DFT results

Compound; Space group; Case; Method; Result
HfNi₄Au; F-43m, cubic; -; r2SCAN meta-GGA; density of states N(E) averaged over approximately EF ± 0.4 eV 0.675 states/eV per atom
Ru₃Ga₂Al; -; (010) film, about 13 Å thick ({110} on the underlying cubic axes), with In for the outermost Ga; WC; density of states N(E) averaged over approximately EF ± 0.2 eV 0.970 states/eV per atom
Co₄Ag₅Cu₃; P3m1, trigonal; -; OFR2; "density of states N(E) averaged over approximately EF ± 0.4 eV 0.647 states/eV per atom; near-EF spin polarization -53.80 %; highest spin magnetic moment among all atomic sites 1.829 μ_B"
SrCa₂Zn₂; -; (100) film, about 9 Å thick (on the ordered crystal's own axes); GAM; density of states N(E) averaged over approximately EF ± 0.2 eV 0.897 states/eV per atom